According to rev-vdW-DF2, HCHO adsorbed on Ir(111) already carrying 2.9 CH2CHCH2 adsorbates per square nanometre (A = 1.03 nm²) has a nearest-neighbour C_ads–Ir_surf distance of 2.13 angstrom, a nearest-neighbour O_ads–Ir_surf distance of 2.02 angstrom, an intramolecular C–H bond length of the adsorbed species of 1.11 angstrom and an intramolecular C–O bond length of the adsorbed species of 1.40 angstrom.